| Compound | Symmetry | System | Method | Exfoliation energy E_exf from HSE06 with the MBD-FI dispersion correction [meV/Å²] |
|---|---|---|---|---|
| Al1 Ge1 Te1 | R-3m | scheme: MBD-FI, parts: layers | HSE06+MBD-FI (on r²SCAN+rVV10's structures) | 12.7 |